With r2SCAN+rVV10, we obtain for a parallel bilayer of BN with its upper layer shifted 1/6 of the cell's long diagonal from Ab Ab stacking (at +1% biaxial strain, sites lettered from the bottom, anions in capitals, Ab Bc is at 1/3) (remark: not checked against measurements) an energy relative to Ab Bc stacking of 16.15 meV per unit cell, an interlayer spacing between the facing atomic planes of 3.444 Å and an electrostatic potential step (vacuum above minus below) of 28.5 mV.